DFT results

Rb2CP2 (C2/m) by rSCAN -> theoretical band gap Eg 1.81 eV
KGaGe (P63/mmc) by BEEF-vdW (remark: doubtful: the smearing may have much effect on the result) -> polycrystalline shear modulus in the Voigt-Reuss-Hill approximation 18.00 GPa, E_Hill 43.45 GPa, elastic stiffness constant C11 74.85 GPa